Compound  Symmetry  System  Method  Result
Nb3Rh  P4/mmm, #123  neutral antisite Nb on the Rh sublattice (Nb_Rh), periodic cell with 32 atoms  DFT (PBEsol)  density of states within about 0.4 eV of the Fermi level 0.843 states/eV per atom
Cd2Zn3S3Se2  Cm, #8  neutral Cd-site vacancy (V_Cd) (next to 1 S and 3 Se), vs. pure elements, 30 atoms/cell  DFT (r2SCAN)  formation energy 3.19 eV